Simulation summary

[transition-state theory on optB88-vdW//r2SCAN+rVV10] bare TiN(100) slab, reaction Ru(EtCp)(NC4H4) → Ru(EtCp)* + NC4H4* (Ru(EtCp)(NC4H4) = (ethylcyclopentadienyl)(pyrrolyl)ruthenium) at a full inhibitor layer of butanethiol (bound by BuSH → C4H9S* + ½ H2; 5.6 per nm²), less one molecule per cell,, 1.78 nm² surface unit cell, gas-phase pressure of 10 Pa (remark: not checked against measurements; from a constrained structure, not a true saddle; the final products' energy is unknown; the reference layer relaxed to a lower form; with estimated vibrations): log10 of the net rate per site in s⁻¹, ignoring competing reactions (150 °C) = -46.7, log10 of the net rate per site in s⁻¹, ignoring competing reactions (250 °C) = -38.0, log10 of the net rate per site in s⁻¹, ignoring competing reactions (350 °C) = -32.1